| compound | symmetry | method | remark | energy relative to the composition-weighted average of NiC2N2S2 and NiC2N2Se2 in their C2/m forms [meV/atom] |
|---|---|---|---|---|
| NiC2N2SeS | Cm | r²SCANh | doubtful: it includes the strain energy of another functional's geometry | 2.802 |